| Formula | System | Method | Remark | Mean Si ECoN | Mean Si bond distance [Å] | Mean Bader charge q$_B$ of silicon [e] | avg. bond-vector change (far from dopants) [Å] |
|---|---|---|---|---|---|---|---|
| polar o-phase (Pca21) ZrO$_2$ (010) film with 6 layers of metal ions and vacuum on both sides | polar c axis, 2×1 lateral cell of 54 Å², no passivation, 1 substitutional Si on Zr in the first cation layer | r²SCAN+rVV10 | not checked against measurements | 4.0 | 1.639 | 3.21 | 0.01 |